Calculated properties

Calculations on CuGa5Se8 (space group P-42m, #111) with r2SCAN meta-GGA yield a magnetic moment of 0.00 μB/atom.